{"compound": "a-In–Ga–Zn–O with cation ratio In:Ga:Zn = 10:1:1", "system": "O atom (bonded to 2 In and 1 Ga at 1.86 to 2.10 Å), pristine structure from quench run 7", "method": "r2SCAN", "remark": "such values missed their lab check; a learned potential made the glass", "quadrupole coupling C_Q of ¹⁷O [MHz]": 5.40, "field-gradient asymmetry η": 0.61}
{"compound": "amorphous indium gallium oxide with an atomic In:Ga ratio of 2:1", "system": "O atom (bonded to 4 In; 2.93 Å from the defect) at an O vacancy (charge +2; the missing O was bonded to 2 In and 1 Ga; nearest metals Ga at 2.0 Å, In at 2.2 Å, In at 2.6 Å, In at 3.0 Å and Ga at 3.4 Å)", "method": "HSE06 on r2SCAN geometries", "remark": "such values missed their lab check; a learned potential made the glass; the sign means little, as η is near 1", "quadrupole coupling C_Q of ¹⁷O [MHz]": -2.49}
{"compound": "a-In–Ga–Zn–O with cation ratio In:Ga:Zn = 2:1:3", "system": "O atom (bonded to 1 In and 3 Zn; 3.52 Å from the defect) at interstitial H (charge +1; as a hydroxyl; nearest metals In at 2.7 Å, In at 2.8 Å, Zn at 2.8 Å, Zn at 2.8 Å and Ga at 3.1 Å)", "method": "LAK on r2SCAN geometries", "remark": "such values missed their lab check; a learned potential made the glass; includes a lasting rearrangement of the glass", "quadrupole coupling C_Q of ¹⁷O [MHz]": -1.80}
{"compound": "amorphous Ga2O3", "system": "O atom (bonded to 3 Ga; 3.33 Å from the defect) at an O vacancy (charge 0; the missing O was bonded to 4 Ga; nearest metals Ga at 2.0 Å, Ga at 2.1 Å, Ga at 2.3 Å, Ga at 2.3 Å and Ga at 3.1 Å)", "method": "r2SCAN", "remark": "such values missed their lab check; a learned potential made the glass", "quadrupole coupling C_Q of ¹⁷O [MHz]": 6.09, "field-gradient asymmetry η": 0.27}
{"compound": "a-In–Ga–Zn–O with cation ratio In:Ga:Zn = 1:4:1", "system": "O atom (bonded to 4 Ga at 1.85 to 2.26 Å), pristine structure from quench run 4", "method": "HSE06 on r2SCAN geometries", "remark": "such values missed their lab check; a learned potential made the glass", "quadrupole coupling C_Q of ¹⁷O [MHz]": 3.10}
{"compound": "a-In–Ga–Zn–O with cation ratio In:Ga:Zn = 3:1:1", "system": "O atom (bonded to 3 In and 1 Ga at 2.00 to 2.29 Å), pristine structure from quench run 5", "method": "r2SCAN", "remark": "such values missed their lab check; a learned potential made the glass", "quadrupole coupling C_Q of ¹⁷O [MHz]": 1.81, "field-gradient asymmetry η": 0.70}
{"compound": "amorphous indium gallium oxide with an atomic In:Ga ratio of 1:1", "system": "O atom (bonded to 2 In and 2 Ga; 2.81 Å from the defect) at an O vacancy holding one H (charge -1; as H on metal; the missing O was bonded to 2 In and 1 Ga; nearest metals Ga at 1.5 Å, In at 1.8 Å, In at 2.3 Å, Ga at 3.0 Å and Ga at 3.3 Å)", "method": "r2SCAN", "remark": "such values missed their lab check; a learned potential made the glass; it may ionize in a larger cell; metals trap two of the electrons, and in HSE06 such forms are almost never as stable as charge +1", "quadrupole coupling C_Q of ¹⁷O [MHz]": 4.23, "field-gradient asymmetry η": 0.28}
{"compound": "amorphous indium zinc oxide with an atomic In:Zn ratio of 2:1", "system": "O atom (bonded to 3 In and 1 Zn; 3.47 Å from the defect) at an O vacancy (charge +2; the missing O was bonded to 2 In and 1 Zn; nearest metals Zn at 1.5 Å, In at 2.1 Å, Zn at 2.7 Å, In at 2.9 Å and Zn at 3.1 Å)", "method": "LAK on r2SCAN geometries", "remark": "such values missed their lab check; a learned potential made the glass; the sign means little, as η is near 1", "quadrupole coupling C_Q of ¹⁷O [MHz]": -2.29}
{"compound": "amorphous Ga-Zn oxide (Ga:Zn = 1:2)", "system": "O atom (of a hydroxyl; neighbours Zn at 1.91 Å (which has 4 O), Zn at 2.03 Å (4 O), Zn at 2.19 Å (5 O); H at 1.027 Å; 1.03 Å from the defect) at interstitial H (charge -1; as a hydroxyl; nearest metals Zn at 2.2 Å, Zn at 2.4 Å, Zn at 2.5 Å, Zn at 2.6 Å and Zn at 2.7 Å)", "method": "r2SCAN", "remark": "such values missed their lab check; a learned potential made the glass; metals trap two of the electrons, and in HSE06 such forms are almost never as stable as charge +1; includes a lasting rearrangement of the glass", "quadrupole coupling C_Q of ¹⁷O [MHz]": 4.00, "field-gradient asymmetry η": 0.38}
{"compound": "amorphous gallium zinc oxide with an atomic Ga:Zn ratio of 5:1", "system": "O atom (bonded to 1 Ga and 2 Zn; 3.18 Å from the defect) at an O vacancy (charge +2; the missing O was bonded to 3 Ga; nearest metals Ga at 2.3 Å, Ga at 2.3 Å, Ga at 2.9 Å, Ga at 3.0 Å and Zn at 3.3 Å)", "method": "r2SCAN", "remark": "such values missed their lab check; a learned potential made the glass; includes a lasting rearrangement of the glass; the sign means little, as η is near 1", "quadrupole coupling C_Q of ¹⁷O [MHz]": 5.24, "field-gradient asymmetry η": 0.94}
{"compound": "amorphous indium zinc oxide with an atomic In:Zn ratio of 5:1", "system": "O atom (bonded to 3 In; to 4 In without the defect; 2.38 Å from the defect) at an O vacancy (charge +2; the missing O was bonded to 4 In; nearest metals In at 2.1 Å, In at 2.4 Å, In at 2.6 Å, In at 3.1 Å and In at 3.1 Å)", "method": "LAK on r2SCAN geometries", "remark": "such values missed their lab check; a learned potential made the glass", "quadrupole coupling C_Q of ¹⁷O [MHz]": 5.27}
{"compound": "a-In–Ga–Zn–O with cation ratio In:Ga:Zn = 5:1:3", "system": "O atom (bonded to 1 In and 3 Zn; 2.97 Å from the defect) at an O vacancy holding one H (charge -1; as H on metal; the missing O was bonded to 2 In, 1 Ga and 1 Zn; nearest metals Ga at 1.8 Å, In at 2.1 Å, In at 2.2 Å, Zn at 2.2 Å and In at 3.5 Å)", "method": "r2SCAN", "remark": "such values missed their lab check; a learned potential made the glass; it may ionize in a larger cell; metals trap two of the electrons, and in HSE06 such forms are almost never as stable as charge +1; the sign means little, as η is near 1", "quadrupole coupling C_Q of ¹⁷O [MHz]": -2.73, "field-gradient asymmetry η": 0.96}
{"compound": "amorphous In-Zn oxide (In:Zn = 1:3)", "system": "O atom (bonded to 1 In and 3 Zn; 2.91 Å from the defect) (the higher in coupling of 2 such) at an O vacancy holding two H (charge 0; as two H on metals; the missing O was bonded to 4 Zn; nearest metals Zn at 1.7 Å, Zn at 2.0 Å, Zn at 2.5 Å, Zn at 3.1 Å and Zn at 3.4 Å)", "method": "LAK on r2SCAN geometries", "remark": "such values missed their lab check; a learned potential made the glass; includes a lasting rearrangement of the glass", "quadrupole coupling C_Q of ¹⁷O [MHz]": 2.09}
{"compound": "amorphous In-Ga-Zn oxide (In:Ga:Zn = 2:1:2)", "system": "O atom (bonded to 2 In, 1 Ga and 1 Zn; 3.22 Å from the defect) at an O vacancy with one H 2.2 Å away (charge -1; as H on metal; the missing O was bonded to 3 In and 1 Ga; the metals nearest to the vacant site are Ga at 1.6 Å, In at 2.2 Å, In at 2.5 Å, In at 2.5 Å and Ga at 3.4 Å)", "method": "r2SCAN", "remark": "such values missed their lab check; a learned potential made the glass; it may ionize in a larger cell; metals trap two of the electrons, and in HSE06 such forms are almost never as stable as charge +1", "quadrupole coupling C_Q of ¹⁷O [MHz]": 2.98, "field-gradient asymmetry η": 0.88}
{"compound": "amorphous gallium zinc oxide with an atomic Ga:Zn ratio of 2:1", "system": "O atom (bonded to 3 Ga; 3.64 Å from the defect) at interstitial H (charge +1; as a hydroxyl; nearest metals Ga at 2.3 Å, Zn at 2.5 Å, Zn at 2.5 Å, Ga at 2.9 Å and Ga at 3.1 Å)", "method": "HSE06 on r2SCAN geometries", "remark": "such values missed their lab check; a learned potential made the glass", "quadrupole coupling C_Q of ¹⁷O [MHz]": -4.56}
{"compound": "a-InGaZnO4 (cooling rate 3 K/ps)", "system": "O atom (bonded to 2 Ga and 1 Zn at 1.84 to 2.13 Å), pristine structure from quench run 6", "method": "HSE06 on r2SCAN geometries", "remark": "such values missed their lab check; a learned potential made the glass; the sign means little, as η is near 1", "quadrupole coupling C_Q of ¹⁷O [MHz]": -5.53}
{"compound": "a-In–Ga–Zn–O with cation ratio In:Ga:Zn = 3:2:1", "system": "O atom (bonded to 2 In and 1 Zn; to 2 In, 1 Ga and 1 Zn without the defect; 2.78 Å from the defect) at interstitial H (charge -1; as H on metal; nearest metals Ga at 1.7 Å, Zn at 1.7 Å, Ga at 2.4 Å, In at 2.9 Å and In at 2.9 Å)", "method": "LAK on r2SCAN geometries", "remark": "such values missed their lab check; a learned potential made the glass; usually not the lowest form at this charge", "quadrupole coupling C_Q of ¹⁷O [MHz]": 3.54}
{"compound": "a-In–Ga–Zn–O with cation ratio In:Ga:Zn = 3:1:2", "system": "O atom (bonded to 2 In, 1 Ga and 1 Zn; 3.84 Å from the defect) at an O vacancy holding one H (charge -1; as H on metal; the missing O was bonded to 1 In and 3 Zn; nearest metals Zn at 1.7 Å, Zn at 1.9 Å, In at 2.0 Å, Zn at 2.1 Å and Zn at 3.3 Å)", "method": "r2SCAN", "remark": "such values missed their lab check; a learned potential made the glass; it may ionize in a larger cell; metals trap two of the electrons, and in HSE06 such forms are almost never as stable as charge +1", "quadrupole coupling C_Q of ¹⁷O [MHz]": 2.87, "field-gradient asymmetry η": 0.27}
{"compound": "a-In–Ga–Zn–O with cation ratio In:Ga:Zn = 1:2:1", "system": "O atom (bonded to 1 In and 2 Ga; 2.88 Å from the defect) at an O vacancy holding two H (charge +2; as one H on metal and a hydroxyl; the missing O was bonded to 2 Ga and 1 Zn; nearest metals Ga at 1.7 Å, Zn at 2.1 Å, Ga at 2.9 Å, Ga at 3.1 Å and Zn at 3.3 Å)", "method": "LAK on r2SCAN geometries", "remark": "such values missed their lab check; a learned potential made the glass; includes a lasting rearrangement of the glass", "quadrupole coupling C_Q of ¹⁷O [MHz]": 5.54}
{"compound": "a-In–Ga–Zn–O with cation ratio In:Ga:Zn = 4:1:1", "system": "O atom (bonded to 4 In; 3.70 Å from the defect) at an O vacancy (charge +2; the missing O was bonded to 2 In and 1 Zn; nearest metals In at 2.3 Å, Zn at 2.4 Å, In at 2.6 Å, Zn at 2.9 Å and In at 3.1 Å)", "method": "r2SCAN", "remark": "such values missed their lab check; a learned potential made the glass", "quadrupole coupling C_Q of ¹⁷O [MHz]": -1.39, "field-gradient asymmetry η": 0.66}
{"compound": "amorphous indium gallium oxide with an atomic In:Ga ratio of 3:1", "system": "O atom (bonded to 2 In and 1 Ga; 3.94 Å from the defect) at an O vacancy (charge 0; the missing O was bonded to 2 In and 1 Ga; nearest metals In at 1.9 Å, In at 2.1 Å, Ga at 2.1 Å, In at 3.4 Å and In at 3.5 Å)", "method": "HSE06 on r2SCAN geometries", "remark": "such values missed their lab check; a learned potential made the glass; it may ionize in a larger cell", "quadrupole coupling C_Q of ¹⁷O [MHz]": 5.65}
{"compound": "amorphous Ga-Zn oxide (Ga:Zn = 1:1)", "system": "O atom (bonded to 1 Ga and 2 Zn; 2.90 Å from the defect) at an O vacancy holding one H (charge -1; as H on metal; the missing O was bonded to 2 Ga and 1 Zn; nearest metals Ga at 1.2 Å, Ga at 1.7 Å, Zn at 2.7 Å, Ga at 3.5 Å and Zn at 3.6 Å)", "method": "HSE06 on r2SCAN geometries", "remark": "such values missed their lab check; a learned potential made the glass; metals trap two of the electrons", "quadrupole coupling C_Q of ¹⁷O [MHz]": 4.84}
{"compound": "a-In–Ga–Zn–O with cation ratio In:Ga:Zn = 2:3:1", "system": "O atom (neighbours Ga at 1.87 Å (which has 4 O), Zn at 2.06 Å (5 O), In at 2.15 Å (4 O), Zn at 2.34 Å (3 O); 2.36 Å from the defect) at an O vacancy with one H 2.9 Å away (charge -1; as H on metal; the missing O was bonded to 2 In and 2 Ga; the metals nearest to the vacant site are Zn at 0.9 Å, In at 2.2 Å, In at 2.4 Å, Ga at 2.6 Å and Zn at 3.4 Å)", "method": "HSE06 on r2SCAN geometries", "remark": "such values missed their lab check; a learned potential made the glass; metals trap two of the electrons, and in HSE06 such forms are almost never as stable as charge +1", "quadrupole coupling C_Q of ¹⁷O [MHz]": 3.92, "field-gradient asymmetry η": 0.55}
{"compound": "amorphous indium zinc oxide with an atomic In:Zn ratio of 1:5", "system": "O atom (bonded to 4 Zn; 3.44 Å from the defect) at an O vacancy (charge +2; the missing O was bonded to 1 In and 3 Zn; nearest metals Zn at 2.0 Å, Zn at 2.2 Å, Zn at 2.5 Å, In at 2.6 Å and In at 3.3 Å)", "method": "r2SCAN", "remark": "such values missed their lab check; a learned potential made the glass", "quadrupole coupling C_Q of ¹⁷O [MHz]": -1.42, "field-gradient asymmetry η": 0.05}